Calculated properties

crystal & symmetry & case & functional & remark & result & experimental value \\
\hline
La2BiS & R-3m & (11-20) surface, 10.9 Å thick & r2SCAN & - & mean distance to the nearest neighbour 2.981 Å; distance between the film's outermost nuclei 9.431 Å; shortest distance between two atoms 2.867 Å & - \\
TiSnS4 & P21/c & (001) surface, 6.1 Å thick & HSE06 & doubtful: the cells may differ in a second way, such as a distortion that only some of them made, so their differences needn't come from the stated change & ionization energy 5.9 eV & - \\
Ba3Hf2MoO9 & P-3m1 & neutral V_Ba center (site 2 of 2), 30 atoms per supercell, pure elements as reference & PBEsol & doubtful & formation energy 4.0 eV & - \\
Mg2HfPt3 & P-3m1 & (10-10) surface, 3.9 Å thick & HSE06 & doubtful & density of states within about 0.2 eV of the Fermi level 0.177 states/eV per atom & - \\
BaZrO3 & I4/mcm & Bi substituting for Zr, 1 in 8 & WC & doubtful & calculated widest gap near the Fermi level 1.359 eV & undoped BaZrO3 (cubic perovskite, Pm-3m): band gap 5.3 eV \\
In2AlGaS3Se & - & sheet & TPSS & doubtful: it includes the strain energy of another functional's geometry & energy of mixing from In2Ga2S3Se and In2Al2S3Se as such sheets 0.822 meV/atom & - \\
Mn5NiS8 & I-4m2 & Cu_Mn center (4-fold site), 1 out of 10 & optPBE-vdW & doubtful: it includes the strain energy of another functional's geometry & substitution energy 0.1 eV & - \\
Cs4HF3 & Pm-3m & O_F center, 1 out of 12 & LDA & doubtful: the moment doesn't fit the electron count, so bands are partly filled on this k-mesh & net spin moment of the cell 0.573 μB; largest spin moment on one atom 0.594 μB & - \\
LaCuNiGe2 & P4/nmm & (100) surface, 6.3 Å thick & r2SCAN & - & calculated band gap 0.0 eV & - \\
Ir3Ni7 & C2/m & - & SevenNet-l3i5 (machine-learned potential) & - & formation energy 0.0 eV per atom & - \\
rock-salt YN & Fm-3m & Sr substituting for Y, 3.7% Sr & r2SCAN & - & lattice constant a 4.910 Å; mean distance from the doped site to its 6 nearest neighbours 2.575 Å; change in volume per atom 0.840 % & - \\
SrSn2Te3 & Pmc21 & - & B3LYP & - & calculated widest gap near the Fermi level 1.337 eV; calculated gap between filled and empty levels 1.337 eV & - \\
ZrTiSi2 & Pmn21 & (100) surface, 3.7 Å film & MACE-MPA-0 (machine-learned potential) & - & surface energy 1.9 J/m² & - \\
NbCo2Sn & Pmma & neutral V_Co center (site 1 of 2), 32 atoms/cell & HSE06 & - & density of states within about 0.4 eV of the Fermi level 0.272 states/eV per atom; spin polarisation near the Fermi level 78.06 %; net spin moment of the cell 20.94 μB; largest spin moment on one atom 1.596 μB & - \\
Cs2LiCrBr6 & P-3m1 & (10-10) surface, 12.9 Å thick & PBEsol & - & magnetic moment 0.3 μB per atom & - \\
BaSrSiO4 & P21/m & neutral V_Sr center, 28 atoms per supercell, pure elements as reference & MACE-MPA-0 (machine-learned potential) & - & formation energy 7.6 eV & - \\
SrBi2O4 & C2/m & Pd_Bi center (site 2 of 2), doped with 12.5% palladium & vdW-DF-C09 & - & net spin moment of the cell 1 μB; largest spin moment on one atom 0.395 μB & - \\
HfZrNb4Mo2B8 & P2/m & - & SevenNet-l3i5 (machine-learned potential) & - & formation energy -0.5 eV per atom & - \\
Cd5Hg2Te7 & Cm & neutral Hg_Te center (site 6 of 7), 42 atoms per supercell, pure elements as reference & HSE06 & doubtful: it includes the strain energy of another functional's geometry & formation energy 3.4 eV & - \\
Sc3N2 & R-3m & S_N center, 1 out of 14 & r2SCAN & - & density of states within about 0.4 eV of the Fermi level 0.575 states/eV per atom & - \\
Ba2InGaO5 & Ima2 & Hg_Ga center, 1 out of 4 & LDA & doubtful: the moment doesn't fit the electron count, so bands are partly filled on this k-mesh & net spin moment of the cell 0.745 μB; largest spin moment on one atom 0.095 μB & - \\
CaP4 & P21/c & (010) surface, 5.2 Å thick & HSE06 & - & ionization energy 5.5 eV & - \\
TiRhAs & F-43m & (110) surface, 4.1 Å film & PBEsol & - & surface energy 1.8 J/m² & - \\
NbMoS3Se & P1 & I_Se center, 1 out of 6 & rev-vdW-DF2 & - & density of states within about 0.4 eV of the Fermi level 0.489 states/eV per atom & - \\
Ga6Al2P7Sb & P1 & In substituting for Al (next to 2 P and 2 Sb), 1 in 4 & PET-OMat-S (machine-learned potential) & - & substitution energy 0.8 eV & - \\
NiGe4 & P4/nbm & - & r2SCAN & doubtful & formation energy 0.1 eV per atom & - \\
Co2Pt3Ni4 & C2/m & neutral Pt vacancy (next to 3 Co, 7 Ni and 2 Pt), 36-atom cell, from the pure elements & MACE-MPA-0 (machine-learned potential) & - & formation energy 1.9 eV & - \\
Nb8InHgAl2C4 & Imm2 & - & PET-OMat-S (machine-learned potential) & - & formation energy -0.5 eV per atom & - \\
NiAgSe3 & C2/m & - & r2SCAN & - & calculated band gap 0.0 eV & - \\
BaAuO2 & R-3m & (11-20) surface, 10.4 Å film & r2SCAN & - & calculated band gap 0.0 eV & - \\
Y3RuAl3Sn2 & P31m & neutral Ru_Al center, 27 atoms/cell & r2SCAN & - & density of states within about 0.4 eV of the Fermi level 0.408 states/eV per atom & - \\
Pd4Cu3In2 & C2/m & - & PBEsol & - & formation energy -0.3 eV per atom & - \\